Simulation summary

formula & space group & case & theory & remark & result \\
\hline
stannite Cu2CdGeSe4 & I-42m & gap: HSE06 & Meep, on r2SCAN+rVV10 with the gap of HSE06 & - & two-pitch best-focus delta of the mask 6.1 nm; image contrast of the mask's dense lines 98.5 % \\
CaGdHg2 & Fm-3m & gap: HSE06 & an index that was given by hand & with an index that was given by hand & two-pitch best-focus delta of the mask 14.1 nm; thickness giving an optical density (OD) of 3 at a wavelength of 193 nm 100 nm; image contrast of the mask's dense lines 96.0 %; Re(ñ) of the film at 193 nm 0.98; thin-film extinction coefficient (k) at λ = 193 nm 1.12 \\
La$_6$FeTl$_2$ & P$\bar{6}$2m, No. 189 & gap: HSE06 & Meep, on r2SCAN+rVV10 & - & two-pitch best-focus delta of the mask 13.9 nm; image contrast of the mask's dense lines 93.1 % \\
Rh$_2$Se$_3$ & Pbcn, No. 60 & gap: HSE06 & Meep, on r2SCAN & - & two-pitch best-focus delta of the mask 6.7 nm; image contrast of the mask's dense lines 98.4 % \\
Li5InSn & R3m & gap: HSE06 & an index that was given by hand & with an index that was given by hand & two-pitch best-focus delta of the mask 9.8 nm; thickness giving an optical density (OD) of 3 at a wavelength of 193 nm 63 nm; image contrast of the mask's dense lines 94.2 %; Re(ñ) of the film at 193 nm 1.30; thin-film extinction coefficient (k) at λ = 193 nm 1.76 \\
NaCd$_4$As$_3$ & R$\bar{3}$m, No. 166 & gap: HSE06 & Meep, on r2SCAN & - & two-pitch best-focus delta of the mask 14.1 nm; image contrast of the mask's dense lines 93.0 % \\
Sr2CuCoN2 & P42/mnm & gap: HSE06 & Meep, on r2SCAN & - & two-pitch best-focus delta of the mask 6.7 nm; image contrast of the mask's dense lines 99.4 % \\
Hf$_4$Al$_3$ & P6/mmm, No. 191 & gap: HSE06 & an index that was given by hand & with an index that was given by hand & two-pitch best-focus delta of the mask 12.0 nm; thickness giving an optical density (OD) of 3 at a wavelength of 193 nm 52 nm; image contrast of the mask's dense lines 92.7 %; Re(ñ) of the film at 193 nm 1.16; thin-film extinction coefficient (k) at λ = 193 nm 2.15 \\
Gd$_3$BiO$_3$ & C2/m, No. 12 & gap: HSE06 & Meep, on r2SCAN with the gap of HSE06 & - & two-pitch best-focus delta of the mask 6.3 nm; image contrast of the mask's dense lines 98.9 % \\
Mo5As4 & I4/m & gap: HSE06 & Meep, on r2SCAN & - & two-pitch best-focus delta of the mask 7.3 nm; image contrast of the mask's dense lines 93.0 % \\
Zr$_2$ZnN & Cmcm, No. 63 & gap: HSE06 & Meep, on r2SCAN & - & two-pitch best-focus delta of the mask 5.6 nm; image contrast of the mask's dense lines 95.8 % \\
La$_2$Ni$_3$Ga & P6$_3$/mmc, No. 194 & gap: HSE06 & an index that was given by hand & with an index that was given by hand & two-pitch best-focus delta of the mask 12.1 nm; thickness giving an optical density (OD) of 3 at a wavelength of 193 nm 80 nm; image contrast of the mask's dense lines 95.3 %; Re(ñ) of the film at 193 nm 1.10; thin-film extinction coefficient (k) at λ = 193 nm 1.40 \\
PrTl2 & Cmmm & gap: HSE06 & Meep, on r2SCAN & - & two-pitch best-focus delta of the mask 16.2 nm; image contrast of the mask's dense lines 93.4 % \\
Co$_3$InSn$_2$ & P6/mmm, No. 191 & gap: HSE06 & Meep, on PBEsol & - & two-pitch best-focus delta of the mask 10.1 nm; image contrast of the mask's dense lines 92.1 % \\
Mg$_2$ZrIr$_3$ & Cmmm, No. 65 & gap: HSE06 & an index that was given by hand & with an index that was given by hand & two-pitch best-focus delta of the mask 16.0 nm; thickness giving an optical density (OD) of 3 at a wavelength of 193 nm 52 nm; image contrast of the mask's dense lines 92.4 %; Re(ñ) of the film at 193 nm 0.75; thin-film extinction coefficient (k) at λ = 193 nm 2.20 \\
CaNb$_6$Sn$_6$ & P6/mmm, No. 191 & gap: HSE06 & Meep, on r2SCAN+rVV10 & - & two-pitch best-focus delta of the mask 10.2 nm; image contrast of the mask's dense lines 91.9 % \\
CoNiSi$_4$ & R$\bar{3}$m, No. 166 & gap: HSE06 & Meep, on r2SCAN & - & two-pitch best-focus delta of the mask 5.3 nm; image contrast of the mask's dense lines 93.5 % \\
AgMg2InTe4 & I-42m & gap: HSE06 & Meep, on r2SCAN with the gap of HSE06 & - & two-pitch best-focus delta of the mask 6.0 nm; image contrast of the mask's dense lines 94.4 % \\
ilmenite-type CoTiO$_3$ & - & gap: HSE06 & an index that was given by hand & with an index that was given by hand & two-pitch best-focus delta of the mask 12.2 nm; thickness giving an optical density (OD) of 3 at a wavelength of 193 nm 159 nm; image contrast of the mask's dense lines 99.8 %; Re(ñ) of the film at 193 nm 1.75; thin-film extinction coefficient (k) at λ = 193 nm 0.67 \\